DFT results

Compound, Functional, Remark, Result
Pa-3 RuTe2(100) on Pm-3m SrTiO3(100), r2SCAN+rVV10, -, work of separation 0.437 J/m²; shortest distance across 2.98 Å; interface dipole -0.175 eV
body-centered cubic W (110) with a Ti3Se4 (10-10) overlayer, r2SCAN+rVV10, -, work of separation 2.11 J/m²; shortest distance across 2.54 Å; contact potential -0.252 eV
MgO (100) with a Pd (100) overlayer, r2SCAN+rVV10, -, shortest distance across 2.29 Å; interface dipole 1.62 eV
Cmc21 SrBi2Ta2O9(100) on Fm-3m Mg2Ge(111), r2SCAN+rVV10, -, work of separation 1.40 J/m²; shortest distance across 1.96 Å; interface dipole 1.26 eV
CaF2 (111) with a Cs2PbCl6 (111) overlayer, r2SCAN+rVV10, -, work of separation 0.299 J/m²; shortest distance across 3.15 Å; interface dipole -0.261 eV
Gd3GaO6 (110)/YN (100) interface, r2SCAN+rVV10 with HSE06 band edges, 4f levels left out, valence offset (film less substrate) -2.43 eV; conduction offset (film less substrate) 1.83 eV
P63/mmc Mg(0001) on Pnnm PtGe2(110), r2SCAN+rVV10, -, work of separation 1.50 J/m²; shortest distance across 2.63 Å; contact potential -0.588 eV
ML Sb2Te3 in contact with NbS2, r2SCAN+rVV10, -, unrelaxed work of separation 0.348 J/m²; spacing 3.21 Å; work function of the contact 6.29 eV; change of vacuum level on adding the sheet -1.26 eV